DFT results

DFT (PBEsol) gives orthorhombic NiAg₂GeSe₄ (space group Pmn2₁) a density of states within about 0.4 eV of the Fermi level of 0.633 states/eV per atom.